Simulation summary

When LiZnTaO₄ (Imma) is calculated with r2SCANh, the magnetic moment is 0.0 μB per atom.

We ran DFT-HSE06 on GaHfNbO₆ (Pc) and found that its theoretical minimum vertical gap between the valence and conduction bands is 4.80 eV, its density is 7.30 g/cm3 and its energy relative to competing phases is 35 meV per atom.